Compound; Space group; Case; Theory; Remark; Result
Si on Hf's site near the interface of monoclinic HfO2(001) on amorphous SiO2; -; 0.4 Å into the monoclinic HfO2 from interface 2, at a site bonded to 7 O; r2SCAN; "one site in one model; includes a wider rearrangement of the stack; not converged with the cell's size; the same calculation in HSE06 missed its lab check"; effective correlation energy U (charge -1) -0.30 eV
gaseous InMe3(SMe2); -; name: (dimethyl sulfide)trimethylindium; binary-encounter-Bethe (BEB) theory on G0W0 levels//ωB97X-D3(BJ); this method missed its lab check; peak total electron-impact ionization cross section 25.3 Å²
hydroxylated rutile-phase SnO2(110) bearing 4.7 terminal and 4.7 bridging OH groups per nm²; -; "reaction O-SnMe(NMe2)2* + H2O → O-SnMe(NMe2)(OH)* + HNMe2 (co-reactant's ligand exchange; following O-H* + SnMe(NMe2)3 → O-SnMe(NMe2)2* + HNMe2; the grafted Sn is bonded to one O and one OH of the surface), 1.29 nm² cell"; r2SCAN+rVV10; "not checked against measurements; sensitive to the slab's thickness"; "adsorption energy before reaction (negative if bound) -0.72 eV; reaction energy (from the separated reactants to the separated products) -0.45 eV"
Si2CN4; Aea2; cobalt-on-silicon substitution; r2SCAN; -; "unpaired electrons (charge 0) 5; unpaired electrons (charge -1) 4; unpaired electrons (charge -2) 3; local moment on the Co atom (charge 0, in its PAW sphere) 2.98 μB; local moment on the Co atom (charge -1, in its PAW sphere) 2.85 μB; local moment on the Co atom (charge -2, in its PAW sphere) 2.52 μB"
antipolar orthorhombic (Pbca) Hf0.5Zr0.5O2 with Ce on 12.5% of the cation sites; -; clamped to the polar phase's (001) plane at 0% biaxial strain, in its own lowest orientation, one quasi-random Hf14Zr14Ce4O64 cell; r2SCAN+rVV10; -; "effective coordination number of Ce 6.8; mean bond length of Ce 2.266 Å; effective coordination number of Hf 6.9; mean bond length of Hf 2.139 Å; effective coordination number of Zr 6.8; mean bond length of Zr 2.152 Å"
amorphous multicomponent oxide with In, Ga and Zn cations in a mole ratio of 3:2:1; -; "O atom (bonded to 3 In and 1 Ga; 3.66 Å from the defect) at an O vacancy (charge +2; the missing O was bonded to 4 In; nearest metals In at 2.4 Å, In at 2.4 Å, In at 2.6 Å, In at 2.7 Å and Ga at 3.3 Å)"; r2SCAN; "not checked against measurements; a learned potential made the glass; includes a lasting rearrangement of the glass; without the cell's charged background, about 0.2 eV higher per unit of positive charge; with the core hole its sign may differ"; "initial-state O 1s binding-energy shift (relative to its element's mean in the defect-free film) -0.62 eV; initial-state O 1s binding-energy shift (relative to the same atom without the defect) 0.08 eV"
NH3 adsorbed on Ir(111) precovered with 1.2 (Cp) per nm²; -; 1.61 nm² cell; rev-vdW-DF2; this method missed its lab check on clean surfaces; adsorption energy (negative if bound) -1.04 eV
gaseous XeF3; -; name: xenon trifluoride; G0W0@ωB97X-D3(BJ)//ωB97X-D3(BJ); not checked against measurements; "binding energy of occupied level 13 (counted from the highest, with levels of like energy grouped) 34.6 eV; binding energy of occupied level 14 (counted from the highest, with levels of like energy grouped) 36.5 eV"
transfer of one hydrogen atom from CH3CH2OH* to the surface, leaving CH3CHOH*, on Ru(0001) initially covered with 1.9 Cp rings/nm²; -; 1.59 nm² cell; r2SCAN+rVV10//rev-vdW-DF2; "the same calculation in rev-vdW-DF2 missed its lab check on clean surfaces' barriers; the clean surface's cell may differ in width"; energy of the transition state less that on the clean surface, both relative to the gas 0.25 eV
Cl-terminated Si(100)-(2×1) (one Cl per dimer atom); -; "etch step (*O)2(*SiCl)SiCl → the surface without it + SiCl2(g) (SiCl2 leaving, with its neighbour's Cl; O inserted in two of its back bonds), 1.18 nm² cell"; r2SCAN+rVV10; "its electronic state is in doubt; other bonds change too; the saddle covers only part of the step"; zero-point correction to the activation barrier -0.06 eV
Hf2Si2O5N2 glass; -; one triplet O2 molecule, at one cell's bottleneck, centred 1.77 Å from the nearest atom of the undisturbed glass, closest contact O to O 2.32 Å, at the transition state; r2SCAN+rVV10; "a learned potential made the glass; bonds of the glass change; the search can miss sites where the gas takes an electron or reacts; for the intact gas, which may also react with the glass; what the saddle joins is unconfirmed; the top is approximate, as no saddle converged"; "harmonic wavenumber of the guest with the glass held still (highest mode) 1520 cm-1; harmonic wavenumber of the guest with the glass held still (2nd highest mode) 360 cm-1; harmonic wavenumber of the guest with the glass held still (3rd highest mode) 350 cm-1; harmonic wavenumber of the guest with the glass held still (4th highest mode) 220 cm-1; harmonic wavenumber of the guest with the glass held still (5th highest mode) 150 cm-1"
the gas-phase dissociative electron attachment e⁻ + TeCl(OtBu) → Te(OtBu)⁻ + Cl; -; -; ωB97M-V//ωB97X-D3(BJ); not checked against measurements; thermochemical threshold energy at 0 K 0.90 eV
the reactant complex of the gas-phase protolysis NiCl2 + CH3SH → Ni(CH3S)Cl + HCl; -; triplet; ωB97X-D3(BJ); -; "H-Cl distance (bond that the reaction forms) 3.10 Å; H-Cl Mayer bond order (bond that the reaction forms) 0.00"
rearranged form of bare β-Si3N4(0001); -; one impact of a neutral 25 eV C atom, incident along the normal, on a line that passes 1.78 Å from N 0.8 Å below the top and 0.46 Å from Si 1.9 Å below the top, slab at 0 K; r2SCAN; "not checked against measurements; one trajectory, not a mean"; lasting energy change (of the relaxed slab holding the C and whatever left it, at rest, over the untouched slab and the free projectile) -5.96 eV
ordered Mg0.25Zn0.75Se; P-43m; germanium-on-selenium substitution, an ordered alloy; HSE06; this charge state isn't settled; "distance from the Ge atom to its nearest neighbour, Zn (charge -1) 2.37 Å; displacement of the Ge atom from the lattice site (charge -1) 0.15 Å; distance from the Ge atom to its nearest neighbour, Zn (charge -2) 2.34 Å; displacement of the Ge atom from the lattice site (charge -2) 0.10 Å"
amorphous In-Zn oxide (In:Zn = 2:1); -; "O atom (bonded to 3 In and 1 Zn; 3.01 Å from the defect) at an O vacancy (charge +2; the missing O was bonded to 3 In and 1 Zn; nearest metals Zn at 2.0 Å, In at 2.4 Å, In at 2.5 Å, In at 2.6 Å and In at 3.3 Å)"; HSE06 on r2SCAN geometries; "such values missed their lab check; a learned potential made the glass"; quadrupole coupling C_Q of ¹⁷O -3.59 MHz